Calculated properties

tetragonal K2CdSnS4 (space group I-4, #82), (100) slab, film thickness 10.9 Å; HISS; E_vac − E_CBM: 3.41 eV
monoclinic InGa5P6 (space group P2, #3), neutral indium-on-gallium antisite defect (site 2 of 3), 24-atom cell, μi = μi(pure element); MS2 (remark: doubtful: it includes the strain energy of another functional's geometry); E_form: 0.54 eV
K2NiF4-type C2S, (100) slab, film thickness 5.3 Å; SG4; E_vac − E_CBM: 1.62 eV
tetragonal FrLiZnPo2 (space group I-4m2, #119), (100) slab, film thickness 4.6 Å; SG4; ionisation energy: 4.37 eV
tetragonal Sc4AgCu (space group P4/mmm, #123); GAM; density of electronic states g(E) within roughly 0.4 eV on either side of the Fermi level: 1.481 states/eV per atom; largest single-site spin moment (m_max): 0.000 μB
orthorhombic HgZnS2 (space group Pna21, #33), (010) slab, film thickness 11.9 Å; r2SCAN meta-GGA; E_vac − E_CBM: 4.37 eV
monoclinic RbScCr2O8 (space group C2/m, #12), neutral chromium interstitial, 36-atom supercell; DD-RSH-CAM; calculated HOMO-LUMO energy gap ΔEHL: 4.559 eV; total spin moment per cell: 6 μB; largest single-site spin moment (m_max): 2.644 μB
monoclinic HfZrSnS2Se4 (space group Cm, #8); N12; calculated band gap: 0.29 eV
triclinic Zr5Ni2 (space group P-1, #2); r2SCAN meta-GGA; density of electronic states g(E) within roughly 0.4 eV on either side of the Fermi level: 1.064 states/eV per atom
TlSe-type InGaTe2 (space group I4/mcm, #140); r²SCANh; calculated maximum gap around the Fermi energy: 0.419 eV; calculated HOMO-LUMO energy gap ΔEHL: 0.419 eV
cubic V2Pd (space group Fd-3m, #227), substitutional cobalt on the palladium site, 1 out of 8; DFT (PBEsol); density of electronic states g(E) within roughly 0.4 eV on either side of the Fermi level: 0.957 states/eV per atom; electron spin polarization in an energy window around EF: 0.23 %; largest single-site spin moment (m_max): 0.918 μB
hexagonal SrCuGe (space group P-6m2, #187), (11-20) slab, film thickness 8.3 Å; r2SCAN meta-GGA; mean nearest-neighbour distance: 2.622 angstrom; slab thickness between the outermost nuclei: 6.354 angstrom; minimum nearest-neighbour distance: 2.329 angstrom
monoclinic AgAuN2O6 (space group P2, #3); DFT-LDA; conduction-band effective mass: 0.78 m₀
Rb2LiCrI6, (10-10) film, about 14 Å thick (on the ordered crystal's own axes); SOGGA; ionisation energy: 5.11 eV
trigonal Sn2SiGeTe6 (space group P31m, #157); rMS-RPBEl; density of electronic states g(E) within roughly 0.4 eV on either side of the Fermi level: 0.338 states/eV per atom
BaZn2Sb2 (space group P4/nmm), (100) surface, 7.6 Å film; BEEF-vdW; density of electronic states g(E) within roughly 0.2 eV on either side of the Fermi level: 0.487 states/eV per atom
rhombohedral Sc4Ru3Ga (space group R-3m, #166), (10-10) slab, film thickness 6.5 Å; HSEsol; calculated band gap: 0.00 eV
tetragonal LaIr4B4 (space group P42/n, #86), (001) slab, film thickness 5.9 Å; r2SCAN meta-GGA; specific surface energy: 2.13 J m⁻²
rhombohedral copper disulfide (space group R-3m, #166), neutral sulfur-on-copper antisite defect, 24-atom supercell; r2SCAN meta-GGA; density of electronic states g(E) within roughly 0.4 eV on either side of the Fermi level: 0.353 states/eV per atom
tetragonal WRu5Al4 (space group P4/mmm, #123), (101) slab, film thickness 11.7 Å; HSE06 hybrid DFT; calculated band gap: 0.00 eV
MgCeCu2 (space group P63/mmc), (10-10) surface, 3.9 Å film; MACE-MPA-0 (machine-learned potential); specific surface energy: 1.22 J m⁻²
monoclinic Mg2Pd5Ag3Au2 (space group Cm, #8); r2SCAN meta-GGA; mean interatomic distance between gold and its 12 nearest neighbouring atoms: 2.833 angstrom; mean interatomic distance between silver and its 12 nearest neighbouring atoms: 2.844 angstrom
monoclinic YBiO4 (space group P2/c, #13); HSE06 hybrid DFT (remark: doubtful: this method may have relaxed the cell to another structure than the given one); atomic volume: 13.0 Å³/atom
cubic TiCoNiCu (space group F-43m, #216), substitutional platinum on the nickel site, 1 out of 8; vdW-DF-C09 (remark: doubtful: it includes the strain energy of another functional's geometry); substitution energy E_sub: -0.62 eV
monoclinic MoAl4 (space group Cm, #8), substitutional platinum on the molybdenum site (10-fold site), 1 out of 6; DFT (PBEsol); substitution energy E_sub: -0.84 eV
trigonal Nb2Ru (space group P-3m1, #164), neutral niobium vacancy (next to 2 Nb and 6 Ru), 54-atom supercell; HSE06 hybrid DFT; density of electronic states g(E) within roughly 0.4 eV on either side of the Fermi level: 0.421 states/eV per atom
Mg2MoInO6 (space group R3), Ca substituting for Mg (site 1 of 2), 1 in 8; r2SCAN meta-GGA; cell parameter a: 5.285 angstrom; lattice constant c: 14.05 angstrom; average nearest-neighbor distance at the 6-coordinate dopant site: 2.281 angstrom; ΔV_atom/V_atom: 2.205 %
monoclinic Ta3WCu4Al4 (space group Cm, #8), substitutional zirconium on the tantalum site (next to 5 Al, 7 Cu, 3 Ta and 1 W), doped with 16.7% zirconium; r²SCAN-L (remark: doubtful: the average over energy may be far from the value at the Fermi level itself, and can even change the other way); density of electronic states g(E) within roughly 0.4 eV on either side of the Fermi level: 0.515 states/eV per atom
orthorhombic Ni2AlGe3 (space group C2221, #20); MS1; calculated band gap: 0.00 eV
chalcopyrite-type CuPN2, substitutional platinum on the copper site, 1 out of 8; r2SCAN meta-GGA; total spin moment per cell: 1 μB; largest single-site spin moment (m_max): 0.511 μB
Ti4AuZnC2 (space group P-6m2), (11-20) surface, 6.1 Å film; DFT (PBEsol); specific surface energy: 2.24 J m⁻²
monoclinic Ir3PtGe4 (space group Pm, #6), neutral iridium vacancy (site 1 of 3), 32-atom supercell; r²SCAN+D3(BJ); density of electronic states g(E) within roughly 0.4 eV on either side of the Fermi level: 0.299 states/eV per atom